[GGA-PBEsol] Hg1 Li1 Na1 Te2 [P-4m2, tetragonal]: C13 = 23.50 GPa, C33 = 46.83 GPa, C44 = 10.66 GPa, ν_VRH = 0.331, isotropic aggregate VP = 2.906 km s⁻¹, polycrystalline shear wave velocity = 1.461 km s⁻¹
[GGA-PBEsol] Ge1 O4 Ti1 [P-421m, tetragonal]: ρ_calc = 5.151 g/cm3, average distance from each atom to its closest neighbor = 1.905 angstrom, unit-cell parameter a = 4.497 angstrom, lattice parameter c = 5.883 angstrom, average nearest-neighbor distance at the 6-coordinate Ti site = 1.953 angstrom
[GGA-PBEsol] Cr2 O3 [R-3c, rhombohedral], +0.5% biaxial strain in the (0001) plane: (0001) out-of-plane strain = -0.547 %
[RPBE] TaNbO4 [Cmmm] (remark: doubtful: it includes the strain energy of another functional's geometry): formation enthalpy = -2.4 eV/atom
[GGA-PBE] Ge2 La1 O6 Ta1 [P4/mmm, tetragonal]: D(E) averaged from about 0.2 eV below to about 0.2 eV above EF = 0.285 states/eV per atom
[GGA-PBEsol] ordered ZnIn0.5Al1.5O4 [Cm, monoclinic]: calculated VBM–CBM gap = 2.1 eV
[SevenNet-l3i5 (machine-learned potential)] Ca1 H12 I2 O6 [P321, trigonal] (remark: without LO-TO splitting): highest phonon wavenumber at q = 0 (without LO–TO splitting) = 3507 cm-1
[rev-vdW-DF2] ordered SnS0.25Se0.25Te1.5 [Pm, monoclinic]: average nearest-neighbor distance at the 6-coordinate Sn site = 3.095 angstrom
[r²SCAN] rocksalt ScS, -1% biaxial strain in the (001) plane (remark: without LO-TO splitting): highest phonon wavenumber at q = 0 (without LO–TO splitting) = 336 cm-1
[r²SCAN] Cu1 Ru1 Ti1 W1 [P4mm, tetragonal]: formation enthalpy = -0.1 eV/atom
[GGA-PBE] In3P2As [Imm2], +4.5% uniaxial strain along [100]: longest P–neighbour distance in the first coordination sphere = 2.632 angstrom, average transverse strain = -1.181 %
[GGA-PBE] Al2 La1 O6 Sc1 [P4/mmm, tetragonal], at 15 GPa: relative volume change = -6.426 %